| crystal | space group | system | theory | remark | result |
|---|---|---|---|---|---|
| IrCuIn4 | Fmmm, #69 | - | r2SCAN meta-GGA | - | N(E) within ~0.4 eV of E_F 0.486 states/eV per atom |
| In5AlAs3Sb3 | Amm2 | neutral In vacancy (5-fold site), 24-atom cell, from the pure elements | HSE06 hybrid DFT | doubtful: it includes the strain energy of another functional's geometry | energy of formation 0.49 eV |
| HgGe2S2 | R-3m, #166 | - | PET-OMAD-S (machine-learned potential) | - | bulk modulus B_0 22 GPa |
| Ga3Al2NP4 | Cm, #8 | point defect Sb_P (site 1 of 4), on 1 of 12 sublattice sites | WC | - | calculated largest E_g near the Fermi energy 0.569 eV; calculated gap between the highest occupied and lowest unoccupied levels 0.569 eV |
| Ru3Ni3GeSi2 | P-62m, #189 | - | r2SCAN meta-GGA | - | volume 12.1 Å^3/atom |
| CoIn5 | I4/mcm, #140 | point defect Cu_Co, on 1 of 4 sublattice sites | DFT-LDA | doubtful: it includes the strain energy of another functional's geometry | substitutional energy -0.04 eV |
| MgCdZn2Se3S | Cm, #8 | - | HSE06 hybrid DFT | - | calculated band gap E_g 2.34 eV |
| Ni6In2SnSb | P-6m2 | neutral Ni vacancy (next to 3 In, 5 Ni and 3 Sn), 30-atom cell | vdW-DF2 | - | N(E) within ~0.4 eV of E_F 0.768 states/eV per atom |